Formula  Space group  Method  Remark  Largest atom-resolved magnetic moment [μ_B]  μ_0M_s [T]  Fermi-level spin polarization magnitude [%]  Energetic preference for ferromagnetism over the lowest-lying alternative ordering [meV per magnetic atom]
Gd2IrO5  Immm  r2SCAN  the magnetic order is undecided  6.82  0.00  0.00  -6
Ca₃Sc  Pbcm  r2SCAN  the magnetic order is undecided  0.47  0.05  5  0.0
Mn3Cu2  I4/mmm  r2SCAN  -  3.84  0.00  0.00  -210
Ru₂AgP₃  Pm  r2SCAN+rVV10  the magnetic order is undecided  0.25  0.00  1  3